[DD-RSH-CAM] trigonal lithium metaniobate, Er_Li center: d_NN(Er–O) at q = +2 = 2.18 Å, off-center displacement of Er (charge state +2) = 0.27 Å, d_NN(Er–O) at q = +1 = 2.16 Å, off-center displacement of Er (charge state +1) = 0.24 Å